r²SCAN predicts that Mn substituting for Si at the Σ5 (310)[001] symmetric tilt grain boundary in fluorite NiSi2 (one solute atom per 0.92 nm²) (remark: not checked against measurements) has a lowest segregation energy, referenced to a substitutional site in bulk NiSi2 (negative values favour segregation) of 0.03 eV.
r²SCAN predicts that Cl_Si at the coincidence-site-lattice interface between Si-terminated NiSi2(111) and N-terminated TiN(111) (substituting for Si 1.3 Å from the interface plane, one solute atom per 0.88 nm², matched at 7:12 surface cells, rotated by 10.9°, TiN strained by -2.8% and -2.8%) (remark: not checked against measurements; an idealized interface, with no sites tried inside the TiN; the solute relaxes over 1 Å off that site) has an impurity segregation energy with respect to a substitutional lattice site in bulk NiSi2 (negative if bound) of -1.46 eV.
PBEsol predicts that substitution of Si by Sb at the coincidence interface formed by the Si-terminated (111) surface of NiSi2 and the Ta-terminated (0001) surface of WC-type TaN (one solute atom per 0.88 nm², matched at 7:12 surface cells, rotated by 10.9°, TaN strained by -1% and -1%) (remark: not checked against measurements; an idealized interface, with no sites tried inside the TaN) has a lowest segregation energy, referenced to a substitutional site in bulk NiSi2 (negative values favour segregation) of -0.80 eV.
r²SCAN gives Mn substituting for Ni at the coincidence interface of Si-terminated NiSi2(111) with O-terminated α-quartz SiO2(0001) (substituting on the most compressed Ni site, one solute atom per 0.88 nm², matched at 7:4 surface cells, rotated by 19.1°, SiO2 strained by 2.4% and 2.4%) (remark: not checked against measurements; an idealized interface, with no sites tried inside the SiO2; the partner has distorted) an impurity segregation energy with respect to a substitutional lattice site in bulk NiSi2 (negative if bound) of 1.23 eV.